First-principles data

Within DD-RSH-CAM, an Au-on-P substitution (site 4 of 5) in BeP₂ (beryllium diphosphide) (C2/c) (on 1 of 32 sublattice sites) is found to have a calculated widest gap near the Fermi level of 1.321 eV and a calculated gap between filled and empty levels of 1.321 eV.